DFT results

r2SCAN+rVV10 run on La2YTe4 [Imma] finished: partial DOS of La 5d states at EF per eV and La atom = 0.61, partial DOS of La 4f states at EF per eV and La atom = 0.087, partial DOS of Y 4d states at EF per eV and Y atom = 0.65, partial DOS of Te 5s states at EF per eV and Te atom = 0.002, partial DOS of Te 5p states at EF per eV and Te atom = 0.054
r2SCAN+rVV10 run on BiGeTe3 [P21/m] finished: partial DOS of Bi 6s states at EF per eV and Bi atom = 0.044, partial DOS of Bi 6p states at EF per eV and Bi atom = 0.074, partial DOS of Ge 4s states at EF per eV and Ge atom = 0.20, partial DOS of Ge 4p states at EF per eV and Ge atom = 0.11, partial DOS of Te 5s states at EF per eV and Te atom = 0.007, partial DOS of Te 5p states at EF per eV and Te atom = 0.37
r²SCAN run on Ho5Tl3 [I4/mcm] finished: partial DOS of Ho 5d states at EF per eV and Ho atom = 0.59, partial DOS of Tl 6s states at EF per eV and Tl atom = 0.012, partial DOS of Tl 6p states at EF per eV and Tl atom = 0.20
r²SCAN run on La3Pd3Al8 [Immm] finished: partial DOS of La 5d states at EF per eV and La atom = 0.78, partial DOS of La 4f states at EF per eV and La atom = 0.050, partial DOS of Pd 4d states at EF per eV and Pd atom = 0.13, partial DOS of Al 3p states at EF per eV and Al atom = 0.23
r²SCAN run on Mg4Pd5Ga [P4/mmm] finished: partial DOS of Pd 4d states at EF per eV and Pd atom = 0.22, partial DOS of Ga 4s states at EF per eV and Ga atom = 0.088, partial DOS of Ga 4p states at EF per eV and Ga atom = 0.39
r2SCAN+U+rVV10 run on CoIrCl6 [P1] finished: partial DOS of Co 3d states at EF per eV and Co atom = 0.091, partial DOS of Ir 5d states at EF per eV and Ir atom = 2.38, partial DOS of Cl 3p states at EF per eV and Cl atom = 0.37
r²SCAN run on Sr2Cu6Ge2P3 [I4/mmm] finished: partial DOS of Sr 4d states at EF per eV and Sr atom = 0.19, partial DOS of Cu 3d states at EF per eV and Cu atom = 0.12, partial DOS of Ge 4s states at EF per eV and Ge atom = 0.034, partial DOS of Ge 4p states at EF per eV and Ge atom = 0.46, partial DOS of P 3p states at EF per eV and P atom = 0.23
r²SCAN run on Fe3Sb [Fm-3m] finished: partial DOS of Fe 3d states at EF per eV and Fe atom = 0.79, partial DOS of Sb 5s states at EF per eV and Sb atom = 0.036, partial DOS of Sb 5p states at EF per eV and Sb atom = 0.23
r²SCAN run on Au4Al [I4/m] finished: partial DOS of Au 5d states at EF per eV and Au atom = 0.072, partial DOS of Al 3p states at EF per eV and Al atom = 0.28
r²SCAN run on Sc6Zn23Ge [Fm-3m] finished: partial DOS of Sc 3d states at EF per eV and Sc atom = 0.81, partial DOS of Zn 3d states at EF per eV and Zn atom = 0.008, partial DOS of Ge 4s states at EF per eV and Ge atom = 0.005, partial DOS of Ge 4p states at EF per eV and Ge atom = 0.12
r²SCAN run on Ti4CuAuN2 [P-6m2] finished: partial DOS of Ti 3d states at EF per eV and Ti atom = 0.54, partial DOS of Cu 3d states at EF per eV and Cu atom = 0.15, partial DOS of Au 5d states at EF per eV and Au atom = 0.061, partial DOS of N 2p states at EF per eV and N atom = 0.042
r²SCAN run on Mo2CoNi6 [C2/m] finished: partial DOS of Mo 4d states at EF per eV and Mo atom = 1.12, partial DOS of Co 3d states at EF per eV and Co atom = 0.82, partial DOS of Ni 3d states at EF per eV and Ni atom = 0.85